formula; symmetry; case; functional; result
CO2; Fddd; -; PBE+D3; orientationally averaged effective hole mass (harmonic average) 1.236 m_0
BaMn3O4; R-3c; -; PBE+U; largest single-site spin moment (m_max) 4.490 μ_B
W2NiAgO8; C2/c; -; DFT-r2SCAN; largest single-site spin moment (m_max) 1.690 μ_B
Zn2STe; P-4m2; -1.5% biaxial strain in the (110) plane; DFT-PBE; relative change in the (110) interplanar spacing 1.621 %